With r²SCAN, we obtain for triclinic ordered SnGeSe1.75S1.25 (#1) (remark: doubtful: it includes the strain energy of another functional's geometry) an enthalpy of mixing ΔH_mix from the P21/c end members SnGeSe3 and SnGeS3 of 5.060 meV/atom.